Simulation summary

cubic Li2O (space group #225), +2% biaxial strain in the (001) plane, other dimensions held
functional: LDA
electron band mass: 0.51 m0